Within DFT-PBEsol, Ni substituting for Co in TaNbRu5Co [P4/mmm] (1 in 4) is found to have a density of states within about 0.4 eV of the Fermi level of 1.079 states/eV per atom.

Within vdW-DF-cx, Mg2RhAl3 [P63/mmc] is found to have a density of states within about 0.4 eV of the Fermi level of 0.386 states/eV per atom.

Within rev-vdW-DF2, a neutral W-on-Ta antisite in TaNb2WSe8 [Pmm2] (48-atom cell) is found to have a density of states within about 0.4 eV of the Fermi level of 0.556 states/eV per atom.

Within hybrid DFT (HSE06), Pb_Ga in BaZn3Ga4 [P4/mmm, #123] (substituted fraction x = 1/16) is found to have a density of states within about 0.4 eV of the Fermi level of 0.304 states/eV per atom.

Ta_Y in BaY2S3 [P-3m1, #164] (substituted fraction x = 1/8) was studied in DFT (r2SCAN), where its density of states within about 0.4 eV of the Fermi level equals 0.373 states/eV per atom.

Mg2WPd9 [P4/mmm, #123] was studied in TASK, where its density of states within about 0.4 eV of the Fermi level equals 0.584 states/eV per atom.

RhPtAg [P4/nmm] was studied in r2SCAN+SOC, where its density of states within about 0.4 eV of the Fermi level equals 0.900 states/eV per atom.

Within hybrid DFT (HSE06), O_i^{0} in BaMg3La2 [P4/mmm, #123] (24 atoms per supercell) is found to have a density of states within about 0.4 eV of the Fermi level of 0.792 states/eV per atom.

Within BLYP, Li_Au in Nb3Au2 [I4/mmm, #139] (substituted fraction x = 1/10) is found to have a density of states within about 0.4 eV of the Fermi level of 0.668 states/eV per atom.

Within hybrid DFT (HSE06), a neutral Al vacancy (8-fold site) in RuCu2Al3 [P4/mmm] (24-atom cell) (remark: doubtful) is found to have a density of states within about 0.4 eV of the Fermi level of 0.205 states/eV per atom.

Within DFT (r2SCAN), Fe6CoPtNi4 [Cm, #8] is found to have a density of states within about 0.4 eV of the Fermi level of 0.741 states/eV per atom, a spin polarisation near the Fermi level of -64.14 % and a largest spin moment on one atom of 3.031 μB.

Ti3RhZn2 [P4mm, #99] was studied in r2SCAN+SOC, where its density of states within about 0.4 eV of the Fermi level equals 0.658 states/eV per atom.

Within DFT (r2SCAN), Va_Nb^{0} (site 1 of 3) in Nb5W2 [I4/mmm, #139] (35 atoms per supercell) is found to have a density of states within about 0.4 eV of the Fermi level of 0.944 states/eV per atom.

Ti6PdSb [Pm-3, #200] was studied in LAK, where its density of states within about 0.4 eV of the Fermi level equals 1.014 states/eV per atom.

Y3Pt2Au3 [P31m, #157] was studied in hybrid DFT (HSE06), where its density of states within about 0.4 eV of the Fermi level equals 0.468 states/eV per atom.

CaRh2GaSi [I4mm, #107] was studied in AM05, where its density of states within about 0.4 eV of the Fermi level equals 0.399 states/eV per atom.